Formula; Space group; System; Functional; Result
InGaSeTe; R3m; nanosheet, number of layers: 3; PET-MAD-S 1.6+D3(BJ) (machine-learned potential); cleaving energy 0.30 J/m^2
WMo3Se2Te6; P3m1; -; PBE0@PBE; "calculated widest band gap in the vicinity of the Fermi level 1.601 eV; calculated occupied-unoccupied gap 1.601 eV"
BaCaGa4P4; P-3m1; (11-20) surface, 7.9 Å film; MACE-MPA-0 (machine-learned potential); surface energy per unit area 0.65 J/m^2
AlB4N4P; R3m; -; DFT (PBE); electronic density of states near the Fermi level (within about 0.4 eV) 0.033 states/eV per atom